TiB<sub>2</sub> in P6/mmm, No. 191, AlB2-type structure, in shear on (0001) along [1-100], other stresses relaxed | r2SCAN | shortest interatomic distance d(Ti–B) at the highest stress for pairs that were neighbours before straining: 2.19 Å | d<sub>max</sub>(Ti–B) at peak stress over pairs that are neighbors at zero strain: 2.87 Å | shortest B–B bond length at peak stress among bonds present in the unstrained crystal: 1.74 Å | d<sub>max</sub>(B–B) at peak stress over the neighbour pairs of the undeformed lattice: 1.76 Å